ordered In0.75Ga0.25As0.75P0.25 (space group Cm) by r2SCAN => mean distance from the P site to its 4 nearest neighbours 2.513 Å
Ga2AlP3 (space group Cm) by r2SCAN => mean distance from the P site to its 4 nearest neighbours 2.363 Å
In4GaAlP6 (space group Cm) by r2SCAN => mean distance from the P site to its 4 nearest neighbours 2.493 Å